Calculated properties

r²SCAN run on Mg3Ru2In5 in P21, monoclinic finished: volume = 23.8 Å³ per atom